Calculated properties

single Ti adatom on a WS₂ monolayer; r2SCAN+rVV10 (remark: the adatom is metastable, as it's lower once it enters or rearranges the surface); nearest-neighbour distance to S at the preferred adsorption site 2.38 angstrom; elevation above the unadsorbed surface's outermost atom at the energetically lowest site 1.53 angstrom; net atomic charge from Bader analysis at the most stable site 1.03 e; absolute Hirshfeld spin moment of the adatom at its most stable site 2.34 μB
a single Al adatom on monolayer MoS2 under 3% of biaxial tension; r2SCAN+rVV10 (remark: may depend on the cell and k-mesh); nearest-neighbor S distance at the saddle point of the minimum-barrier hop 2.53 angstrom; hTS of the easiest hop (zero at the clean surface's outermost atom) 1.88 angstrom; net Bader charge at the saddle point of the lowest-energy hopping path 0.97 e; magnitude of the adatom's Hirshfeld spin moment at the transition state of the lowest-barrier hop 0.00 μB
Cu on 1L 1T-PtS₂ (one adsorbed atom); r2SCAN+rVV10 (remark: may depend on the cell and k-mesh); nearest-neighbour distance to S at the preferred adsorption site 2.27 angstrom; elevation above the unadsorbed surface's outermost atom at the energetically lowest site 1.19 angstrom; net atomic charge from Bader analysis at the most stable site 0.54 e; absolute Hirshfeld spin moment of the adatom at its most stable site 0.04 μB